DFT results

Calculations on Cd2Mg3Zn5Te10 (Pm) with LDA (remark: doubtful: it includes the strain energy of another functional's geometry) yield an E_mix (ref. CdZn4Te5 and CdMg4Te5, both Cm) of 10.91 meV per atom.